DFT results

Crystal, Space group, Case, Functional, Remark, Result
"hydroxylated MgO(111), with 13.1 bridging OH per nm²", -, "Ga atom (bonded to 3 C, and to O of the surface) of intact adsorbed GaMe3, coverage 1.09 per nm²", r²SCAN on r²SCAN+rVV10 geometries, -, "Bader effective charge of gallium in the ground state 1.37 e; Bader charge on Ga in the core-hole state, including the charge of the hole 1.65 e; Bader electron gain ΔN of the adsorbate in response to core ionization (overestimates the transferred charge) 0.15"
TiB2, P6/mmm, "added Ga atom, having taken the site of one B, which it pushed off", r²SCAN, -, "Bader charge on Ga -0.18 e; Ga site moment, m(Ga) 0 μB; relaxation volume ΔV_rel 20.2 Å3; nearest Ga–B separation 1.94 Å; nearest Ga–Ti separation 2.45 Å"
tetragonal TiAlN2, "I4_1/amd, #141", "Ga_Ti defect, atomically ordered alloy", r²SCAN, -, "Bader charge on Ga 1.77 e; Ga site moment, m(Ga) 0 μB; relaxation volume ΔV_rel 0.2 Å3; nearest Ga–N separation 2.05 Å"
beta-Ga2O3, "C2/m, #12", "Li_i–C_O, O site (3 × Ga, 1.84–1.94 Å), q = +1", r²SCAN, -, mean Bader charge per atom for 2 Ga atoms lying 1.6 Å from the defect center 1.66 e; mean Bader charge per atom for 2 O atoms lying 2.2 Å from the defect center -1.34 e; mean Bader charge per atom for 2 O atoms lying 2.4 Å from the defect center -1.32 e; Bader charge of one O atom 2.6 Å from the defect center -1.15 e; Bader charge of one O atom 2.9 Å from the defect center -1.35 e; mean Bader charge per atom for 2 Ga atoms lying 3.0 Å from the defect center 1.97 e
GaAs, -, "Bi_Ga defect, charge 0, atom: Ga with 4 As at 2.42 to 2.46 Å, 4.1 Å from the defect", r²SCAN, -, ground-state partial charge on gallium from Bader analysis 0.67 e; Δq_Bader(Ga) relative to the pristine bulk 0.00 e
cubic RuTi, "Pm-3m, #221", Ga_Ti defect, r²SCAN, -, "Bader charge on Ga 0.25 e; Ga site moment, m(Ga) 0 μB; relaxation volume ΔV_rel -2.0 Å3; nearest Ga–Ru separation 2.67 Å; nearest Ga–Ti separation 3.02 Å"
GaN, -, "v_N–Zn_Ga, q = 0", r²SCAN, the vacancy's electrons may be shared out unevenly, mean Bader charge per atom for 3 Ga atoms lying 2.4 Å from the defect center 1.21 e; mean Bader charge per atom for 3 N atoms lying 2.5 Å from the defect center -1.59 e; mean Bader charge per atom for 5 N atoms lying 3.3 Å from the defect center -1.60 e; mean Bader charge per atom for 3 Ga atoms lying 4.0 Å from the defect center 1.61 e; Bader charge of one N atom 4.1 Å from the defect center -1.61 e